Simulation summary

Task: estimate the DFT (r2SCAN) result for Y₂PtGa (space group P2₁/m).
Answer: net magnetization 0.00 Bohr magnetons per atom

Q: What does DFT (r2SCAN) give for Ca2PtRhO6 (space group C2/m)?
A: The net magnetization is 0.00 Bohr magnetons per atom.

Q: What does DFT (r2SCAN) give for CaZnF4 (space group I41/a)?
A: The net magnetization is 0.00 Bohr magnetons per atom.

Q: What does DFT (r2SCAN) give for Y₂FeAl₈ (space group P4/mmm)?
A: The net magnetization is 0.00 Bohr magnetons per atom.

Task: estimate the r2SCAN+rVV10 result for AuIn8As7S32 (space group P1) (remark: the magnetic order is undecided).
Answer: net magnetization 0.04 Bohr magnetons per atom

Q: What does r2SCAN+rVV10 give for BaAg₅ (space group P6/mmm)?
A: The net magnetization is 0.00 Bohr magnetons per atom.

Task: estimate the DFT (r2SCAN) result for Mn₄Cu₂Ga₂N (space group P4/mmm).
Answer: net magnetization 0.00 Bohr magnetons per atom

Task: estimate the r2SCAN+rVV10 result for Y2Cu2Ag (space group P4/mbm).
Answer: net magnetization 0.00 Bohr magnetons per atom

Task: estimate the DFT (r2SCAN) result for Na8Al6Si6O25 (space group R3).
Answer: net magnetization 0.00 Bohr magnetons per atom

Task: estimate the DFT (r2SCAN) result for CeHf₂N₄ (space group Pnma).
Answer: net magnetization 0.00 Bohr magnetons per atom

Q: What does DFT (r2SCAN) give for Ba₂AgAl₇ (space group P4mm)?
A: The net magnetization is 0.00 Bohr magnetons per atom.

Q: What does rev-vdW-DF2 give for 2H-NbS₂ (space group P6₃/mmc)?
A: The net magnetization is 0.00 Bohr magnetons per atom.